DFT results

At the WC level, tetragonal GeLi₂PbS₄ (I-42m) shows an E_f of -0.9 eV/atom. According to LDA, triclinic AsGa₇N₃Sb₃ (P1) (remark: doubtful: it includes the strain energy of another functional's geometry) has an E_f of -0.2 eV/atom.